Calculations on the (131) surface of CsNdCuTe3 (space group Cmcm) with DFT-r2SCAN yield a work function of 4.10 eV.